DFT results

| Compound | Symmetry | System | Method | Energy of substitution [eV] |
|---|---|---|---|---|
| TiCoSi | P31m | Rh incorporated on the Ti sublattice (RhTi), 1 in 9 | r2SCAN meta-GGA | 0.52 |